Calculated properties

| Crystal | Symmetry | Case | Functional | Remark | Result |
|---|---|---|---|---|---|
| o-phase Hf$_{0.5}$Zr$_{0.5}$O$_2$(100) on an amorphous SiO$_2$ layer | - | Si atom (bonded to 4 O at 1.58 to 1.70 Å; 4.7 Å from the defect's centre; 1.0 Å into the amorphous SiO2 from the interface) at an O vacancy with added 2 H (charge +4; 0.4 Å into the amorphous SiO2 from the interface) in a stack | PBEsol ΔSCF on HSE06 geometries | atoms' shifts narrowly missed their lab check; one small model of the interface; the alloy is an ordered stand-in; the passivant doesn't stay bonded at the defect; the frozen core made Si's shifts 12% too large in test molecules | core-level Si 2p binding-energy shift (relative to the same atom without the defect) 1.01 eV; initial-state part of the Si 2p shift (relative to the same atom without the defect) 0.94 eV; final-state (screening) part of the Si 2p shift (relative to the same atom without the defect) 0.07 eV |
| amorphous HfO2 on amorphous SiO2 | - | Si atom (bonded to 4 O at 1.61 to 1.66 Å; bonded to the added O; 0.9 Å into the amorphous SiO2 from the interface) at interstitial O (charge -2; 0.3 Å into the amorphous SiO2 from the interface) in a stack | HSE06 ΔSCF | atoms' shifts narrowly missed their lab check; one small model of the interface; includes a wider rearrangement of the stack; atoms move off their sites; the frozen core made Si's shifts 12% too large in test molecules | core-level Si 2p binding-energy shift (relative to the mean line inside the amorphous SiO2 without the defect) -0.40 eV |
| 4H-SiC | - | Ti–C defect pair ($\mathrm{Ti_{Si}}$–$\mathrm{C_{i}}$), 4H polytype, charge -2, on the Si site with 4 C at 1.88 to 1.89 Å and the C site with 4 Si at 1.88 to 1.90 Å, atom: Si with 5 C at 1.85 to 1.95 Å, 1.9 Å from the defect | r2SCAN ΔSCF | such values missed their lab check; the frozen core may make Si's shifts 10 to 20% too large | core-level Si 2p binding-energy shift (relative to the same site in the perfect crystal) -1.26 eV; core-level Si 2p binding-energy shift (relative to the mean over Si's sites in the perfect crystal) -1.24 eV; initial-state part of the Si 2p shift (relative to the same site in the perfect crystal) -1.13 eV; final-state (screening) part of the Si 2p shift (relative to the same site in the perfect crystal) -0.13 eV |
| Si$_4$O$_5$N$_2$ on (001)-oriented Si | - | Si atom (bonded to 1 F at 1.60 Å and 3 Si at 2.32 to 2.34 Å; bonded to the added F; 1.1 Å into the Si from the interface) at a Si dangling bond (backed by three Si, a model of the Pb1 centre) with added F (charge 0; 0.4 Å into the Si from the interface) in a stack | PBEsol ΔSCF on HSE06 geometries | atoms' shifts narrowly missed their lab check; one small model of the interface; the frozen core made Si's shifts 12% too large in test molecules | core-level Si 2p binding-energy shift (relative to the mean line inside the Si without the defect) 0.86 eV; initial-state part of the Si 2p shift (relative to the mean line inside the Si without the defect) 0.40 eV; final-state (screening) part of the Si 2p shift (relative to the mean line inside the Si without the defect) 0.46 eV |
| Si$_3$N$_4$ with an overlayer of SiO$_2$ | - | Si atom (bonded to 3 O at 1.59 to 1.62 Å and 1 N at 1.69 Å; 4.2 Å from the defect's centre; 0.4 Å into the amorphous SiO2 from the interface) at interstitial O (charge +1; spin moment 1 μB; 0.6 Å into the amorphous Si3N4 from the interface) in a stack | HSE06 ΔSCF | atoms' shifts narrowly missed their lab check; one small model of the interface; the mean of any spin-split line; the frozen core made Si's shifts 12% too large in test molecules | core-level Si 2p binding-energy shift (relative to the same atom without the defect) 0.32 eV |
| SiO$_2$/4H-SiC(11$\bar{2}$0) stack | - | Si atom (bonded to 3 O at 1.58 to 1.68 Å and 1 Si at 2.33 Å; 1.4 Å from the defect's centre; 1.6 Å into the amorphous SiO2 from the interface) at an O vacancy (charge 0; 2.0 Å into the amorphous SiO2 from the interface) in a stack | PBEsol ΔSCF on HSE06 geometries | atoms' shifts narrowly missed their lab check; one small model of the interface; the frozen core made Si's shifts 12% too large in test molecules; includes this model's interface dipole | core-level Si 2p binding-energy shift (relative to the mean line inside the 4H-SiC without the defect) 1.11 eV; initial-state part of the Si 2p shift (relative to the mean line inside the 4H-SiC without the defect) 0.45 eV; final-state (screening) part of the Si 2p shift (relative to the mean line inside the 4H-SiC without the defect) 0.66 eV |
| HfO$_2$/SiO$_2$ gate stack on Si$_{0.75}$Ge$_{0.25}$(001) biaxially strained to Si | - | Si atom (bonded to 1 H at 1.49 Å, 2 Si at 2.35 to 2.36 Å and 1 Ge at 2.40 Å; bonded to the added H; 1.5 Å into the Si0.75Ge0.25 from the Si0.75Ge0.25/SiO2 interface at the channel's upper face) at a Si vacancy with added H (charge 0; spin moment 1 μB; 2.7 Å into the Si0.75Ge0.25 from the Si0.75Ge0.25/SiO2 interface at the channel's upper face) in a stack | PBEsol ΔSCF on HSE06 geometries | atoms' shifts narrowly missed their lab check; one small model of the interface; the alloy is an ordered stand-in; the mean of any spin-split line; the frozen core made Si's shifts 12% too large in test molecules | core-level Si 2p binding-energy shift (relative to the mean line inside the Si0.75Ge0.25 without the defect) -0.18 eV |
| SiO$_2$ on InGaZnO$_4$ (both amorphous, model 2) | - | Si atom (bonded to 3 O at 1.60 to 1.63 Å and 1 N at 1.74 Å; bonded to the added N; 3.3 Å into the amorphous SiO2 from the interface) at an O vacancy with added N (charge +1; 1.6 Å into the amorphous SiO2 from the interface) in a stack | PBEsol ΔSCF on HSE06 geometries | atoms' shifts narrowly missed their lab check; one small model of the interface; the frozen core made Si's shifts 12% too large in test molecules | core-level Si 2p binding-energy shift (relative to the same atom without the defect) 0.99 eV; initial-state part of the Si 2p shift (relative to the same atom without the defect) 1.18 eV; final-state (screening) part of the Si 2p shift (relative to the same atom without the defect) -0.19 eV |
| ZrSiO4 | I41/amd | La on Zr's site next to P on Si's site, charge -2, atom: Si with 4 O at 1.67 to 1.71 Å and 1 P at 2.30 Å, 2.3 Å from the defect | r2SCAN ΔSCF | such values missed their lab check; the frozen core may make Si's shifts 10 to 20% too large | core-level Si 2p binding-energy shift (relative to the perfect crystal) -0.72 eV; initial-state part of the Si 2p shift (relative to the perfect crystal) -0.40 eV; final-state (screening) part of the Si 2p shift (relative to the perfect crystal) -0.32 eV |
| HfO$_2$/SiO$_2$ gate stack on Si(001) | - | Si atom (bonded to 1 O at 1.62 Å and 3 Si at 2.32 to 2.35 Å; bonded to the added O; 4.7 Å into the Si from the Si/SiO2 interface at the channel's upper face) at interstitial O (charge 0; 3.5 Å into the Si from the Si/SiO2 interface at the channel's upper face) in a stack | HSE06 ΔSCF | atoms' shifts narrowly missed their lab check; one small model of the interface; the frozen core made Si's shifts 12% too large in test molecules | core-level Si 2p binding-energy shift (relative to the same atom without the defect) 0.52 eV |
| amorphous Al$_2$O$_3$ film on amorphous SiO$_2$ | - | Si atom (bonded to 4 O at 1.56 to 1.77 Å; 2.7 Å from the defect's centre; 1.2 Å into the amorphous SiO2 from the interface) at an O vacancy (charge +2; 2.9 Å into the amorphous SiO2 from the interface) in a stack | PBEsol ΔSCF on HSE06 geometries | atoms' shifts narrowly missed their lab check; one small model of the interface; the frozen core made Si's shifts 12% too large in test molecules | core-level Si 2p binding-energy shift (relative to the same atom without the defect) 1.99 eV; initial-state part of the Si 2p shift (relative to the same atom without the defect) 1.97 eV; final-state (screening) part of the Si 2p shift (relative to the same atom without the defect) 0.02 eV |
| polar-oriented GaN with Si$_3$N$_4$ overlayers | - | Si atom (bonded to 3 N at 1.75 to 1.85 Å and 2 Si at 2.28 to 2.47 Å; 1.3 Å from the defect's centre; 4.7 Å into the amorphous Si3N4 from the interface at the N face (000-1) of GaN) at an N vacancy (charge -1; 5.3 Å into the amorphous Si3N4 from the interface at the N face (000-1) of GaN) in a stack | r2SCAN ΔSCF on HSE06 geometries | atoms' shifts narrowly missed their lab check; one small model of the interface; the frozen core made Si's shifts 12% too large in test molecules | core-level Si 2p binding-energy shift (relative to the mean line inside the amorphous Si3N4 without the defect) -1.96 eV |
| SiO$_2$ on (001)-oriented Si with 1.5% compressive biaxial strain applied | - | Si atom (bonded to 3 O at 1.62 to 1.64 Å and 1 Si at 2.39 Å; 1.5 Å from the defect's centre; 1.3 Å into the amorphous SiO2 from the interface) at an O vacancy (charge 0; 2.7 Å into the amorphous SiO2 from the interface) in a stack | HSE06 ΔSCF | atoms' shifts narrowly missed their lab check; one small model of the interface; the frozen core made Si's shifts 12% too large in test molecules | core-level Si 2p binding-energy shift (relative to the same atom without the defect) -0.62 eV |
| polar-oriented GaN with SiO$_2$ overlayers | - | Si atom (bonded to 4 O at 1.57 to 2.04 Å; 4.3 Å from the defect's centre; 2.5 Å into the amorphous SiO2 from the interface at the Ga face (0001) of GaN) at an O vacancy with added H (charge +3; 1.6 Å into the amorphous SiO2 from the interface at the Ga face (0001) of GaN) in a stack | r2SCAN ΔSCF on HSE06 geometries | atoms' shifts narrowly missed their lab check; one small model of the interface; atoms move off their sites; the passivant doesn't stay bonded at the defect; the frozen core made Si's shifts 12% too large in test molecules | core-level Si 2p binding-energy shift (relative to the mean line inside the amorphous SiO2 without the defect) 1.75 eV |
| pseudomorphic Si$_{0.5}$Ge$_{0.5}$ layer on the Si(001) substrate | - | Si atom (bonded to 1 H at 1.61 Å, 1 Si at 2.31 Å and 3 Ge at 2.36 to 2.62 Å; bonded to the added H; 8.0 Å into the Si0.5Ge0.5 from the other interface) at interstitial H (charge -1; 7.9 Å into the Si0.5Ge0.5 from the interface) in a stack | HSE06 ΔSCF | atoms' shifts narrowly missed their lab check; one small model of the interface; the frozen core made Si's shifts 12% too large in test molecules | core-level Si 2p binding-energy shift (relative to the mean line inside the Si0.5Ge0.5 without the defect) -0.44 eV |
| cubic Y$_2$O$_3$ | Ia$\bar{3}$ | F–Si defect pair ($\mathrm{F_{O}}$–$\mathrm{Si_{Y}}$), charge -2, on the Y site with 6 O at 2.25 to 2.33 Å, atom: Si with 2 O at 1.77 to 1.79 Å, part of the defect | r2SCAN ΔSCF | such values missed their lab check; the frozen core may make Si's shifts 10 to 20% too large | core-level Si 2p binding-energy shift (relative to Si on Y's site at charge +1) -4.00 eV; initial-state part of the Si 2p shift (relative to Si on Y's site at charge +1) -2.88 eV; final-state (screening) part of the Si 2p shift (relative to Si on Y's site at charge +1) -1.12 eV |
| SiO2 on Si0.75Ge0.25(001) strained to Si | - | Si atom (bonded to 3 Si at 2.35 to 2.41 Å and 1 Ge at 2.58 Å; 3.6 Å from the defect's centre; 7.7 Å into the Si0.75Ge0.25 from the interface) at a Ge vacancy (charge 0; 7.7 Å into the Si0.75Ge0.25 from the interface) in a stack | PBEsol ΔSCF on HSE06 geometries | atoms' shifts narrowly missed their lab check; one small model of the interface; the alloy is an ordered stand-in; the frozen core made Si's shifts 12% too large in test molecules | core-level Si 2p binding-energy shift (relative to the same atom without the defect) 0.05 eV; initial-state part of the Si 2p shift (relative to the same atom without the defect) 0.22 eV; final-state (screening) part of the Si 2p shift (relative to the same atom without the defect) -0.17 eV |
| pseudomorphic Si0.75Ge0.25 on Si(001) | - | Si atom (bonded to 3 Si at 2.35 to 2.50 Å; 2.0 Å from the defect's centre; 7.6 Å into the Si0.75Ge0.25 from the other interface) at a Si vacancy (charge -1; spin moment 1 μB; 7.6 Å into the Si0.75Ge0.25 from the interface) in a stack | HSE06 ΔSCF | atoms' shifts narrowly missed their lab check; one small model of the interface; the mean of any spin-split line; includes a move of the unpaired electrons, which photoemission may not show; the frozen core made Si's shifts 12% too large in test molecules | core-level Si 2p binding-energy shift (relative to the same atom without the defect) -0.29 eV |
| diamond cubic Si | Fd-3m | Bi on Si's site next to Te on Si's site, charge +1, atom: Si with 3 Si at 2.34 to 2.36 Å and 1 Te at 2.56 Å, 2.6 Å from the defect | r2SCAN ΔSCF | such values missed their lab check; one k-point can split like atoms by about 0.3 eV; the frozen core may make Si's shifts 10 to 20% too large | core-level Si 2p binding-energy shift (relative to the perfect crystal) 0.71 eV; initial-state part of the Si 2p shift (relative to the perfect crystal) 0.86 eV; final-state (screening) part of the Si 2p shift (relative to the perfect crystal) -0.15 eV |
| HfO$_2$ on (001)-oriented Si | - | Si atom (bonded to 2 O at 1.61 to 1.76 Å and 2 Si at 2.33 to 2.35 Å; 2.4 Å from the defect's centre; 0.5 Å into the Si from the interface) at an O vacancy with added H (charge +3; 0.5 Å into the amorphous HfO2 from the interface) in a stack | HSE06 ΔSCF | atoms' shifts narrowly missed their lab check; one small model of the interface; includes a wider rearrangement of the stack; atoms move off their sites; the passivant doesn't stay bonded at the defect; the frozen core made Si's shifts 12% too large in test molecules | core-level Si 2p binding-energy shift (relative to the mean line inside the Si without the defect) 2.10 eV |
| m-HfO$_2$ | - | Si–Cu defect pair ($\mathrm{Si_{Hf}}$–$\mathrm{Cu_{i}}$), charge +3, atom: Si with 5 O at 1.65 to 1.86 Å and 1 Cu at 2.55 Å, part of the defect | r2SCAN ΔSCF | such values missed their lab check; the frozen core may make Si's shifts 10 to 20% too large | core-level Si 2p binding-energy shift (relative to Si on Hf's site at charge 0) 0.91 eV; initial-state part of the Si 2p shift (relative to Si on Hf's site at charge 0) 1.09 eV; final-state (screening) part of the Si 2p shift (relative to Si on Hf's site at charge 0) -0.18 eV |
| monoclinic ZrO2 | P21/c | Si on Zr's site next to Ta on Zr's site, charge -1, atom: Si with 3 O at 1.74 to 1.79 Å, part of the defect | HSE06 ΔSCF on r2SCAN geometries | such values missed their lab check; the frozen core may make Si's shifts 10 to 20% too large | core-level Si 2p binding-energy shift (relative to Si on Zr's site at charge 0) -3.25 eV |